Simulation summary

| compound | system | method | remark | result |
|---|---|---|---|---|
| surface decomposition of SiBrCH3* to SiCH3* + Br* on the Si termination of tetragonal-phase MoSi2(112) | - | harmonic transition-state theory on RPBE//rev-vdW-DF2 | - | base-10 logarithm of the forward reaction rate constant in s⁻¹ at 200 °C 10.1; base-10 logarithm of the forward reaction rate constant in s⁻¹ at 300 °C 10.5; base-10 logarithm of the forward reaction rate constant in s⁻¹ at 400 °C 10.8 |
| the reaction CH3CH(CH3)OH* → CH3CH(CH2)OH* + H* on Mo(110) | - | harmonic transition-state theory on optB88-vdW//rev-vdW-DF2 | the same calculation in rev-vdW-DF2 missed its lab check on barriers | base-10 logarithm of the forward reaction rate constant in s⁻¹ at 200 °C 5.8; base-10 logarithm of the forward reaction rate constant in s⁻¹ at 300 °C 6.9; base-10 logarithm of the forward reaction rate constant in s⁻¹ at 400 °C 7.7; log₁₀(k_−1/s⁻¹), reverse step, per site with θ = 1 for each reacting adsorbate, T = 300 °C 2.9; log₁₀ of the surface reaction probability per collision from the gas phase at 300 °C -0.9 |
| dissociation step *CH2C(C)O → *CH2 + *CCO on the (0001) facet of Ru | - | harmonic transition-state theory on rev-vdW-DF2 | this method missed its lab check on barriers | base-10 logarithm of the forward reaction rate constant in s⁻¹ at 200 °C 8.8; base-10 logarithm of the forward reaction rate constant in s⁻¹ at 300 °C 9.7; base-10 logarithm of the forward reaction rate constant in s⁻¹ at 400 °C 10.3; log₁₀(k_−1/s⁻¹), reverse step, per site with θ = 1 for each reacting adsorbate, T = 300 °C 5.0 |
| Rh(CH2CHCH2)3* + H* → Rh(CH2CHCH2)2* + CH3CHCH2* over Rh(111) at an H precoverage of 5.1 per nm² | 1.57 nm² cell | harmonic transition-state theory on rev-vdW-DF2 | this method missed its lab check on clean surfaces' barriers; a lower path, on which other bonds change too, may exist; only an estimate, as no saddle converged; may be too fast, as any rise to the separated fragments isn't counted | log10 of the forward rate constant in s⁻¹ at 200 °C, per site at unit coverages 7.6; log10 of the forward rate constant in s⁻¹ at 300 °C, per site at unit coverages 8.5; log10 of the forward rate constant in s⁻¹ at 400 °C, per site at unit coverages 9.2 |